r²SCAN+U run on NiV2O6 (C2/c, No. 15) finished: percentage lattice strain Δa/a at 1% volume dilatation = 0.26, percent change in lattice parameter b per 1% change in volume = 0.44, percent change in lattice parameter c per 1% change in volume = 0.27
r²SCAN run on Nb2V2C3 (C2/m) finished: percentage lattice strain Δa/a at 1% volume dilatation = 0.29, percent change in lattice parameter b per 1% change in volume = 0.33, percent change in lattice parameter c per 1% change in volume = 0.38